Computed values

bixbyite In2O3, In-site Pd, In(S6) site, q = +1 by r2SCAN + T-matrix (remark: not checked against measurements; the defect's scattering is probably a little low; a charged defect's resonance can depend on the cell's size) -> lowest resonant phonon-scattering frequency (sharp or broad, from the scattering phase shifts) 4.0 THz
wurtzite GaN, Ga-site Ca next to Ga-site Mn, N↑ − N↓ equivalent to 2 μB at q = +1 and 3 μB at q = 0 by HSE06 + one-dimensional multiphonon theory (remark: from an extrapolated curve; other routes probably dominate; such values missed their lab check badly, and real capture can be far faster) -> direct multiphonon capture cross-section at 300 K (electron capture at charge +1) 3.7e-24 cm², direct multiphonon capture cross-section at 150 K (electron capture at charge +1) 1.4e-24 cm², direct multiphonon capture cross-section at 450 K (electron capture at charge +1) 1.9e-23 cm², direct multiphonon capture coefficient at 300 K (electron capture at charge +1) 9.7e-17 cm³/s, activation energy of the capture cross-section near 300 K (electron capture at charge +1) 0.08 eV
C2H5-precovered (6.2 nm⁻²), Al-terminated θ-CuAl2(001) with adsorbed CuI, A = 1.46 nm² by rev-vdW-DF2 (remark: this method missed its lab check on clean surfaces; the surface itself rearranges; the layer rearranges into a higher form than its reference, and a lower one may exist; the layer has a lower arrangement that the search missed) -> adsorption energy (negative if bound) -2.55 eV, change in adsorption energy from the clean surface (positive if weaker) 0.64 eV
polar orthorhombic (Pca21) ZrO2 with Er on 6.25% of the cation sites and compensating vacancies on 1.56% of the O sites, (111) film at +2% biaxial strain, one quasi-random Zr30Er2O63 cell, uniform polarization reversal with oxygen crossing the cation planes, through Pbcm by PBEsol (remark: not checked against measurements) -> switching barrier 150.0 meV per formula unit, energy of the reversed state relative to the start, with the dopants left in place -3.0 meV per formula unit, spontaneous polarization (half the charge switched along c) 70.2 μC/cm²
m-HfO2, Hf-site Lu next to Hf-site Ti, charge +2, spin 3/2, about C1 symmetry, nucleus: O with 1 Ti at 1.83 Å, 1 Lu at 2.27 Å and 1 Hf at 2.32 Å, 2.55 Å from the atom with the most spin by HSE06 (remark: the sign means little, as η is near 1) -> quadrupole coupling eQVzz/h of ¹⁷O 1.92 MHz, field-gradient asymmetry η 0.92
beta-Ga2O3 (C2/m), N on O's site next to Zn on Ga's site, charge +3, spin 1/2, on the Ga site with 4 O at a mean 1.84 Å and the O site with 3 Ga at a mean 1.91 Å, about Cs symmetry, nucleus: Ga with 4 O at 1.78 to 1.97 Å, 2.64 Å from the atom with the most spin, mean of 2 alike by HSE06 -> quadrupole coupling eQVzz/h of ⁶⁹Ga 45.9 MHz, field-gradient asymmetry η 0.36, net spin on the atom (in its Voronoi cell) 0.011 electrons, net s spin on the atom (in its PAW sphere) 0.004 electrons, net p spin on the atom (in its PAW sphere) 0.007 electrons, net d spin on the atom (in its PAW sphere) 0.004 electrons
gas-phase oxidative addition Pt(acac)2 + CH3OH → PtH(CH3O)(acac)2, acac: acetylacetonate by ωB97X-D3(BJ) -> O-H distance (broken bond, in the product) 2.54 Å, O-H Mayer bond order (broken bond, in the product) 0.00, Pt-O distance (new bond in the product) 1.95 Å, Pt-O Mayer bond order (new bond in the product) 0.81, Pt-H distance (new bond in the product) 1.53 Å, Pt-H Mayer bond order (new bond in the product) 0.93
elementary step SiH3Cl* → SiH3* + Cl* on the Si-precovered (15.8 per nm²) Si-terminated PtSi(011) surface, axes b < a < c, A = 1.58 nm² by RPBE//rev-vdW-DF2 (remark: not checked against measurements; the surface itself rearranges; the layer rearranges into a lower form than its reference; the search may have missed a lower arrangement of the layer) -> reaction energy (each species adsorbed separately) -1.20 eV
a shorted capacitor of polar (Pca21) Hf0.5Zr0.5O2 (001) between Si-ended CoSi2(001) electrodes, 8 cation planes thick, ordered alloy, fluorite-type CoSi2 strained to fit the film, abrupt single-domain model, polarization counted from cubic fluorite, with 1/2 O removed for each outermost cation at its top interface, polarized away from the top interface by r2SCAN+rVV10 (remark: not checked against measurements; the electrode is strained by up to 5.1%) -> out-of-plane electric field in the film (negative if it opposes the polarization) -1.0 MV/cm
reaction MgCl(NiPr2)(g) + e⁻ → MgCl(g) + NiPr2⁻(g) by PBE0-D3(BJ)//ωB97X-D3(BJ) (remark: not checked against measurements) -> thermochemical threshold energy at 0 K 2.26 eV
first transition state in the aqueous cleavage of the Si-Si bond of Si(OSiH3)(SiH3)2-SiH3 (a cluster model of silicon under its native oxide) by HF2⁻, 3 further explicit waters, etchant at 1 mol/L, associative path; at this point: Si-F forms and 2 H transfers by B3LYP-D4/C-PCM -> Si-Si distance (bond to the leaving group) 2.352 Å, magnitude of the imaginary frequency 156 cm-1, Si-F distance (forming bond) 2.693 Å, angle between the forming bond and the bond to the leaving group 71 degrees
ordered Mg0.75Cd0.25Te (P-43m, No. 215), Cd-site Rh, atomically ordered alloy by DD-RSH-CAM -> zero phonon line (hole capture at charge -1) 2.00 eV, relaxation energy (hole capture at charge -1) 0.31 eV, mean phonon energy (hole capture at charge -1) 23 meV, lower bound on the Huang Rhys factor (hole capture at charge -1) 13.9, classical barrier to nonradiative capture (hole capture at charge -1) 2.28 eV, emission peak if radiative (hole capture at charge -1) 1.69 eV